Computed values

When the 99Ru Mössbauer spectrum of tetragonal HfRu3Al2 (P4/mmm) is calculated with r²SCAN, the ⟨δ⟩ relative to Ru metal is -0.32 mm/s.
When hexagonal Hf7Pt3 (P63mc) is calculated with r²SCAN, the average QTAIM atomic volume of Hf is 17.4 Å3 and the average QTAIM atomic volume of Pt is 29.5 Å3.
When trigonal Tl2Bi2SnO6 (P-3) is calculated with r²SCAN + SOC, the VB spin splitting is 0.00 meV, the linear-in-k valence-band spin-splitting parameter is 0.00 eV Å, the conduction-band spin splitting is 0.00 meV and the spin-splitting strength α in the conduction band is 0.00 eV Å.
When MgRh2SnO6 (R3) is calculated with HSE06, the theoretical minimum vertical gap between the valence and conduction bands is 3.07 eV, the theoretical band gap with SOC is 3.01 eV and the theoretical smallest direct gap including spin–orbit coupling (SOC) is 3.05 eV.
We ran r²SCAN+rVV10 on rhombohedral La8SiSe4S3 (R-3m) and found that its interband contribution to ε_2 at 3 eV is 4.1 and its interband contribution to ε_2 at 5 eV is 6.5.
When CrPt2Zn (I4/mmm) is calculated with r²SCAN, the E_form is -0.52 eV atom⁻¹.
We ran r²SCAN+rVV10 on trigonal HgSb2I6 (P-31m) and found that its average QTAIM atomic volume of Hg is 40.6 Å3, its average QTAIM atomic volume of Sb is 23.3 Å3 and its average QTAIM atomic volume of I is 48.2 Å3.
When CuMnPtO6 (C2/c) is calculated with r²SCAN+U, the local magnetic moment on Cu is 0.80 Bohr magnetons, the local magnetic moment on Mn is -2.60 Bohr magnetons and the local magnetic moment on Pt is 0.36 Bohr magnetons.
We ran r²SCAN+U+rVV10 shifted to the HSE06 gap on monoclinic CsMgTiBr6 (C2) and found that its principal refractive index at 589 nm (axis inclined 37° to c) is 1.80, its index of refraction at 38° to the a-axis for a wavelength of 589 nm is 1.82 and its refractive index along the b axis at 589 nm is 1.83.
When MgNi4Si6 (I-42m) is calculated with r²SCAN, the E_form is -0.24 eV atom⁻¹.
We ran r²SCAN on LaCoRuP2 (I-4m2) and found that its EFG V_zz (P) is 0.88 ×10²¹ V/m² and its P-site field-gradient asymmetry parameter is 0.29.
We ran r²SCAN on Sr2LuRuO6 (P21/c) and found that its hydrostatic pressure coefficient of the energy gap is -5.7 meV/GPa, its theoretical band-gap deformation potential dE_g/d ln V is 0.89 eV, its theoretical rate of change of the minimum vertical gap with the natural logarithm of volume is 1.03 eV, its d ln μ/d ln V of the magnetic moment μ is 0.13 and its bulk modulus under hydrostatic loading is 156 GPa.
When monoclinic ZnGe(PO4)2 (C2/m) is calculated with r²SCAN, the magnitude of the Ge quadrupole coupling constant is 28.6 MHz, the highest ν_NQR(Ge) is 4.74 MHz, the EFG V_zz (P) is -2.69 ×10²¹ V/m² and the P-site field-gradient asymmetry parameter is 0.11.
We ran r²SCAN on monoclinic Eu2Te4O11 (C2/c) and found that its net spin moment is 0.71 μB per atom.
We ran r²SCAN+rVV10 on La4ScTe5 (R-3m) and found that its mean atomic volume is 31.9 Å³ per atom.
When Na4Fe3AlO8 (P1) is calculated with r²SCAN+U, the EFG V_zz (Al) is 0.188 ×10²¹ V/m², the Al-site field-gradient asymmetry parameter is 0.55, the magnitude of the Al quadrupole coupling constant is 0.667 MHz and the highest ν_NQR(Al) is 0.190 MHz.
We ran r²SCAN on tetragonal SrAlSn3 (I4mm) and found that its E_form is -0.26 eV atom⁻¹.
When Sn(CH3)2(SCN)2 (Pmmn) is calculated with r²SCAN+rVV10, the ⟨q_Bader⟩(Sn) is 1.91 e, the ⟨q_Bader⟩(C) is 0.04 e, the ⟨q_Bader⟩(N) is -1.51 e, the ⟨q_Bader⟩(H) is 0.07 e and the ⟨q_Bader⟩(S) is 0.27 e.
We ran r²SCAN+U on trigonal YCr2O6 (P-31m) and found that its EFG V_zz (Y) is -1.06 ×10²¹ V/m², its Y-site field-gradient asymmetry parameter is 0.00, its EFG V_zz (Cr) is -0.76 ×10²¹ V/m², its Cr-site field-gradient asymmetry parameter is 0.00, its magnitude of the Cr quadrupole coupling constant is 2.75 MHz and its highest ν_NQR(Cr) is 1.38 MHz.
When rhombohedral NaAg(BF4)2 (R-3) is calculated with r²SCAN + SOC, the VB spin splitting is 0.00 meV, the linear-in-k valence-band spin-splitting parameter is 0.00 eV Å, the conduction-band spin splitting is 0.00 meV and the spin-splitting strength α in the conduction band is 0.00 eV Å.
We ran r²SCAN+rVV10 on monoclinic C14H12B2O4 (P21/c) and found that its mean atomic volume is 9.5 Å³ per atom.
We ran r²SCAN on monoclinic Ni5Pt2 (C2/m) and found that its local magnetic moment on Pt is 0.36 Bohr magnetons.
We ran r²SCAN+U on tetragonal ScCrAsO6 (P42nm) and found that its local magnetic moment on Cr is 1.80 Bohr magnetons.
When cubic Mn2Pt6B (Fm-3m) is calculated with r²SCAN, the EFG V_zz (Mn) is 0.00 ×10²¹ V/m² and the EFG V_zz (B) is 0.00 ×10²¹ V/m².
When monoclinic C7H7BN2O (P21/c) is calculated with r²SCAN+rVV10, the EFG V_zz (B) is 2.76 ×10²¹ V/m², the B-site field-gradient asymmetry parameter is 0.35, the magnitude of the B quadrupole coupling constant is 2.71 MHz, the highest ν_NQR(B) is 1.38 MHz, the EFG V_zz (O) is 10.1 ×10²¹ V/m² and the O-site field-gradient asymmetry parameter is 0.37.
When orthorhombic Y3Rh2Ga3 (Cmcm) is calculated with r²SCAN, the per-atom electron population of the occupied Ga(4p) states is 2.3 and the DOS-weighted average of E − E_F over occupied Ga 4p states is -2.27 eV.
We ran r²SCAN on tetragonal In5GaF8 (I-4) and found that its per-atom electron population of the occupied Ga(4p) states is 0.6, its occupied Ga 4p band center relative to the valence band maximum is -5.76 eV, its per-atom electron population of the occupied F(2p) states is 5.6 and its occupied F 2p band center relative to the valence band maximum is -4.76 eV.
We ran r²SCAN+rVV10 on tetragonal BaBiS2F (P4/nmm) and found that its mean atomic volume is 24.4 Å³ per atom.
When orthorhombic CsGaGeSe3 (Cmcm) is calculated with r²SCAN+rVV10, the EFG V_zz (Cs) is 6.78 ×10²¹ V/m², the Cs-site field-gradient asymmetry parameter is 0.31, the magnitude of the Cs quadrupole coupling constant is 0.563 MHz, the highest ν_NQR(Cs) is 0.119 MHz, the EFG V_zz (Ga) is -6.81 ×10²¹ V/m² and the Ga-site field-gradient asymmetry parameter is 0.32.
We ran r²SCAN on hexagonal ScIrSi (P-62m) and found that its product of resistivity and electron mean free path along the least favourable axis is 63.4 ×10⁻¹⁶ Ω m².
We ran r²SCAN on HfRe2 (P63/mmc) and found that its per-atom electron population of the occupied Hf(5d) states is 3.0, its DOS-weighted average of E − E_F over occupied Hf 5d states is -2.70 eV, its per-atom electron population of the occupied Re(5d) states is 5.9 and its DOS-weighted average of E − E_F over occupied Re 5d states is -3.29 eV.
We ran r²SCAN on orthorhombic LaPt2CuGa2 (Cmmm) and found that its minimum Cu–Ga interatomic distance is 2.49 Å, its minimum Pt–Ga interatomic distance is 2.59 Å and its minimum La–Ga interatomic distance is 3.20 Å.